Within PBEsol ΔSCF on r²SCAN+rVV10 geometries, a Mo atom (in C6MoO6; bonded to 6 C, and to 2 Ta of the surface) of reacted Mo(CO)6 (split into C5MoO5 (on Ta) and CO (on Ta)) on bare θ-TaN(0001), ending in Ta (coverage 1.12 per nm²) (remark: not checked against measurements; the surface is metastable, as it has a lower form; other products may be lower; less sure for a transition metal in a compound) is found to have a Mo 3d5/2 core-level shift vs. Mo bonded to 6 C in gaseous molybdenum hexacarbonyl (adsorbate-free surface work function added) of -1.69 eV.